| Crystal | Case | Functional | Remark | Result |
|---|---|---|---|---|
| α-cristobalite SiO2(101) at a single-silanol coverage of 4.9 groups/nm² | etch step (*O)3SiF + HF(g) + H2O(g) → (*O)2SiF2 + *OH + H2O(g) (HF breaking the Si-O back bond, with H2O as the proton's relay; biaxially strained by +2%), 1.70 nm² cell | HSE06-D3(BJ)//r2SCAN+rVV10 with a CCSD(T) cluster correction | r2SCAN+rVV10 missed its lab check on barriers; a higher saddle may lie on the way; a lower path may exist | activation barrier (from the adsorbed state) 1.38 eV; transition-state energy (relative to the separated reactants) 0.20 eV; reverse barrier (from the adsorbed products) 0.71 eV |
| otherwise Cl-terminated Ge(001)-(2×1) | reaction SiH3CH3(g) → SiH3* + CH3* (dissociative adsorption) at the two atoms of one dimer (bare Ge and bare Ge), 2.56 nm² cell | RPBE//r2SCAN+rVV10 | r2SCAN+rVV10 missed its lab check on barriers; a higher saddle may lie on the way | activation barrier (from the adsorbed state) 1.64 eV; transition-state energy (relative to the separated reactants) 1.65 eV; reverse barrier 2.41 eV |